Simulation summary

Within r2SCAN meta-GGA, BeGeN2 (I-42d, no. 122) is found to have a crystallographic density D_x of 4.95 g cm⁻³, a signed distance to the hull of all other phases (positive above) of -158 meV per atom and an E_coh of 5.07 eV atom⁻¹.
ThOs2 (P63/mmc, no. 194) was studied in r2SCAN meta-GGA, where its Fermi velocity v_F equals 1.87 10⁵ m/s.